Simulation summary

transition-state theory on rev-vdW-DF2//r2SCAN+rVV10 gives the etch step (*O)2SiF2 + HCl(g) → (*O)SiClF2 + *OH (HCl breaking the Si-O back bond) on α-quartz SiO2(0001) with 9.7 F per nm² (1.44 nm² cell) (remark: r2SCAN+rVV10 missed its lab check on barriers) a common logarithm of the rate in s⁻¹ per empty site for crossing the barrier from the gas at 1 Torr and 25 °C of -18.2, a common logarithm of the rate in s⁻¹ per empty site for crossing the barrier from the gas at 1 Torr and 250 °C of -9.4, a common logarithm of the rate in s⁻¹ per empty site for crossing the barrier from the gas at 1 Torr and 600 °C of -4.7, a log10(k/s⁻¹) for barrier crossing from the adsorbed state at 25 °C of -11.7 and a log10(k/s⁻¹) for barrier crossing from the adsorbed state at 250 °C of -2.1.

transition-state theory on r2SCAN+rVV10 predicts that the etch step (*Ge)2SiCl2 + HCl(g) → (*Ge)SiCl3 + *GeH (HCl breaking the Si-Ge back bond; once the site has reacted with 1 Cl2) on (100)-oriented Si₀.₅Ge₀.₅ with a 2×1 surface whose dimer atoms each carry one Cl (central Si with r(Si–Cl) = 2.03, 2.09 Å and r(Si–Ge) = 2.37, 2.43 Å before reaction, scissile bond 2.37 Å, A_cell = 1.22 nm²) (remark: this method missed its lab check on barriers; a lower path may exist; includes the strain of a crowded layer; one random arrangement of the alloy; other bonds change too) has a common logarithm of the rate in s⁻¹ per empty site for crossing the barrier from the gas at 1 Torr and 25 °C of -21.8, a common logarithm of the rate in s⁻¹ per empty site for crossing the barrier from the gas at 1 Torr and 250 °C of -11.5, a common logarithm of the rate in s⁻¹ per empty site for crossing the barrier from the gas at 1 Torr and 600 °C of -5.9, a log10(k/s⁻¹) for barrier crossing from the adsorbed state at 25 °C of -15.7 and a log10(k/s⁻¹) for barrier crossing from the adsorbed state at 250 °C of -4.3.

transition-state theory on r2SCAN+rVV10 predicts that the etch step Br2(g) → Br (held as an anion, near the surface but with no covalent bond to it) + Br (on its neighbour Si and the site's own Si), with the surface's Si-Si (the named bond) parted (the first reaction of Br2 near the Si-Si back bond of (*Si)2SiBr2; once the site has reacted with 1 Br2) on Si(100)-(2×1), with one Br on each dimer atom (1.18 nm² cell) (remark: this method missed its lab check on barriers; another bond may react more easily; includes the strain of a crowded layer; one ligand starts as a bridge to another atom) has a log10 of the pseudo-first-order rate constant in s⁻¹ per free site, from the gas at 1 Torr and 25 °C of -21.7, a log10 of the pseudo-first-order rate constant in s⁻¹ per free site, from the gas at 1 Torr and 250 °C of -11.6, a log10 of the pseudo-first-order rate constant in s⁻¹ per free site, from the gas at 1 Torr and 600 °C of -6.0, a log10(k/s⁻¹) from the adsorbed state at 25 °C of -16.5, a log10(k/s⁻¹) from the adsorbed state at 250 °C of -4.3 and a log10(k/s⁻¹) from the adsorbed state at 600 °C of 2.3.

transition-state theory on rev-vdW-DF2//r2SCAN+rVV10 gives the reaction Si2H6(g) → SiH3* + SiH3* (dissociative adsorption; the two halves go to facing atoms of two dimer rows) at whichever two nearby dimer atoms give the lowest path (bare Ge and bare Ge) on clean Ge(001)-(2×1) surface, εxx = εyy = +1.5% (surface cell area 2.64 nm²) (remark: r2SCAN+rVV10 missed its lab check on barriers; a lower path may exist) a lg(r/s⁻¹) per free surface site, gas → TS, 1 Torr, 300 °C of -3.9, a lg(r/s⁻¹) per free surface site, gas → TS, 1 Torr, 400 °C of -3.1, a lg(r/s⁻¹) per free surface site, gas → TS, 1 Torr, 500 °C of -2.6, a log10(k/s⁻¹) from the adsorbed state at 300 °C of 3.6, a log10(k/s⁻¹) from the adsorbed state at 400 °C of 4.8 and a log10(k/s⁻¹) from the adsorbed state at 500 °C of 5.7.

transition-state theory on r2SCAN+rVV10 gives the reaction SiH2Cl2(g) → SiHCl2* + H* (dissociative adsorption; SiHCl2 goes to the Ge atom and H to the Si atom) at the two atoms of one dimer (bare Si and bare Ge) on Si₀.₇₅Ge₀.₂₅ (001) 2x1, clean, fully strained to Si, in-plane strain −1.0% (surface cell area 2.36 nm²) (remark: this method missed its lab check on barriers; one random arrangement of the alloy) a lg(r/s⁻¹) per free surface site, gas → TS, 1 Torr, 400 °C of 1.4, a lg(r/s⁻¹) per free surface site, gas → TS, 1 Torr, 600 °C of 1.4, a lg(r/s⁻¹) per free surface site, gas → TS, 1 Torr, 800 °C of 1.5, a lg(r/s⁻¹) per free surface site, gas → TS, 1 Torr, 1000 °C of 1.6, a log10(k/s⁻¹) from the adsorbed state at 400 °C of 9.0 and a log10(k/s⁻¹) from the adsorbed state at 600 °C of 9.7.

transition-state theory on ωB97M-V//r2SCAN+rVV10 predicts that the ligand transfer F* + HCl → Cl* + HF, which hands Cl to the added Zr atom (originally bonded to 6 F) on β-ZrF₄(100) with one added ZrF₄ unit (surface unit cell of 1.54 nm²) (remark: r2SCAN+rVV10 missed its lab check on barriers; the products lie above the transition state; the saddle may be that of another motion) has a log10 of the pseudo-first-order rate constant in s⁻¹ per free site, from the gas at 1 Torr and 150 °C of 3.8, a log10 of the pseudo-first-order rate constant in s⁻¹ per free site, from the gas at 1 Torr and 250 °C of 3.4, a log10 of the pseudo-first-order rate constant in s⁻¹ per free site, from the gas at 1 Torr and 350 °C of 3.1, a log10(k/s⁻¹) from the adsorbed state at 150 °C of 9.4, a log10(k/s⁻¹) from the adsorbed state at 250 °C of 10.0 and a log10(k/s⁻¹) from the adsorbed state at 350 °C of 10.4.

transition-state theory on ωB97M-V//r2SCAN+rVV10 gives the etch step *Hf + *OH + HBr(g) → *Hf-Br + H2O(g) (HBr turning OH into H2O; once the site has reacted with 1 HBr) on bare monoclinic HfO2(-111) (1.31 nm² cell) (remark: not checked against measurements; the products lie above the transition state) a log10 of the pseudo-first-order rate constant in s⁻¹ per free site, from the gas at 1 Torr and 600 °C of 3.9, a log10(k/s⁻¹) from the adsorbed state at 25 °C of 9.1, a log10(k/s⁻¹) from the adsorbed state at 250 °C of 10.5 and a log10(k/s⁻¹) from the adsorbed state at 600 °C of 11.3.

transition-state theory on rev-vdW-DF2//r2SCAN+rVV10 gives the reaction N2(g) → N2* (addition to dangling bonds; one N atom bonds to each site) at an atom of a step's edge and a top atom bonded to it (bare C and bare Si) on H-covered 4H-SiC(0001) with bilayer steps, apart from the reacting sites (surface cell area 2.62 nm²) (remark: r2SCAN+rVV10 missed its lab check on barriers) a lg(r/s⁻¹) per free surface site, gas → TS, 1 Torr, 1100 °C of -1.6, a lg(r/s⁻¹) per free surface site, gas → TS, 1 Torr, 1350 °C of -1.0 and a lg(r/s⁻¹) per free surface site, gas → TS, 1 Torr, 1600 °C of -0.5.

transition-state theory on HSE06-D3(BJ)//r2SCAN+rVV10 gives the reaction H2O(g) → OH* + H* (dissociative adsorption; OH goes to the In atom and H to the P atom) at the two atoms of one dimer (bare In and bare P) on clean InP(001)-2×4 with mixed dimers (2.77 nm² cell) (remark: r2SCAN+rVV10 missed its lab check on barriers) a lg(r/s⁻¹) per free surface site, gas → TS, 1 Torr, 400 °C of 0.1, a lg(r/s⁻¹) per free surface site, gas → TS, 1 Torr, 550 °C of 0.6, a lg(r/s⁻¹) per free surface site, gas → TS, 1 Torr, 700 °C of 1.0, a log10(k/s⁻¹) from the adsorbed state at 400 °C of 6.1, a log10(k/s⁻¹) from the adsorbed state at 550 °C of 7.3 and a log10(k/s⁻¹) from the adsorbed state at 700 °C of 8.1.

transition-state theory on HSE06-D3(BJ)//r2SCAN+rVV10 predicts that the etch step *AlF3 + HCl(g) → *AlF3-Cl + H (on 1 O) (HCl splitting its H-Cl bond) on fluorinated α-Al2O3(0001), with 15.3 bridging F per nm² (surface unit cell of 1.37 nm²) (remark: not checked against measurements; a lower path may exist; a surface atom is also pulled from its site) has a log10 of the pseudo-first-order rate constant in s⁻¹ per free site, from the gas at 1 Torr and 25 °C of -72.0, a log10 of the pseudo-first-order rate constant in s⁻¹ per free site, from the gas at 1 Torr and 250 °C of -39.9, a log10 of the pseudo-first-order rate constant in s⁻¹ per free site, from the gas at 1 Torr and 600 °C of -22.7, a log10(k/s⁻¹) from the adsorbed state at 25 °C of -66.1 and a log10(k/s⁻¹) from the adsorbed state at 250 °C of -33.0.